Computed values

tetragonal Ga6PAs5 (No. 115), neutral Ga vacancy (site 1 of 3), 24-atom supercell
functional: DFT-PBEsol
avg. 1NN radial relaxation around the defect (+ outward, − inward): -0.234 Å
maximum host-atom displacement: 0.247 Å

cubic Mo15Co (No. 221), neutral Mo vacancy (site 2 of 4), 32-atom supercell
functional: DFT-r2SCAN
avg. 1NN radial relaxation around the defect (+ outward, − inward): -0.016 Å
maximum host-atom displacement: 0.026 Å

orthorhombic AcBr2I (No. 63), neutral Br vacancy, 24-atom supercell
functional: r2SCAN+D3(BJ)
avg. 1NN radial relaxation around the defect (+ outward, − inward): -0.050 Å
maximum host-atom displacement: 0.111 Å

trigonal LiAcSbH (No. 156), neutral Ac vacancy, 32-atom supercell
functional: DFT-r2SCAN
avg. 1NN radial relaxation around the defect (+ outward, − inward): 0.233 Å
maximum host-atom displacement: 0.920 Å

rhombohedral ordered Mg0.25Cd0.25Zn0.5O (No. 160), neutral Cd on the Mg site, 32-atom supercell
functional: DFT-r2SCAN
avg. 1NN radial relaxation around the defect (+ outward, − inward): 0.181 Å
maximum host-atom displacement: 0.239 Å

tetragonal LaCoC (No. 131), neutral C on the Co site, 24-atom supercell
functional: DFT-r2SCAN
remark: doubtful
avg. 1NN radial relaxation around the defect (+ outward, − inward): -0.469 Å
maximum host-atom displacement: 0.469 Å

monoclinic Ba2LaYSe4 (No. 10), neutral Y on the Ba site (site 2 of 2), 32-atom supercell
functional: DFT-r2SCAN
avg. 1NN radial relaxation around the defect (+ outward, − inward): -0.194 Å
maximum host-atom displacement: 0.215 Å

tetragonal SrPdRhGe2 (No. 119), neutral Ge on the Pd site, 25-atom supercell
functional: DFT-r2SCAN
avg. 1NN radial relaxation around the defect (+ outward, − inward): 0.038 Å
maximum host-atom displacement: 0.072 Å

trigonal Hf2NbS3Te3 (No. 156), neutral Hf vacancy (next to 6 S), 36-atom supercell
functional: r2SCAN+D3(BJ)
avg. 1NN radial relaxation around the defect (+ outward, − inward): 0.063 Å
maximum host-atom displacement: 0.314 Å

monoclinic AlB5P5As (No. 6), neutral B vacancy (site 5 of 5), 24-atom supercell
functional: DFT-r2SCAN
avg. 1NN radial relaxation around the defect (+ outward, − inward): 0.017 Å
maximum host-atom displacement: 0.244 Å

trigonal MgAuP (No. 156), neutral Mg on the Au site (3-fold site), 24-atom supercell
functional: DFT-r2SCAN
avg. 1NN radial relaxation around the defect (+ outward, − inward): -0.034 Å
maximum host-atom displacement: 0.159 Å

Al4PAs2Sb (Amm2), neutral Al vacancy (next to 2 As and 2 P), 32-atom cell
functional: DFT-r2SCAN
avg. 1NN radial relaxation around the defect (+ outward, − inward): 0.009 Å
maximum host-atom displacement: 0.119 Å